compound	functional	remark	binding energy (neutral defects, energy released on pairing) [eV]
Zr_W–V_Se complex in free-standing monolayer 2H-WSe2	r²SCAN+rVV10	not checked against measurements	0.19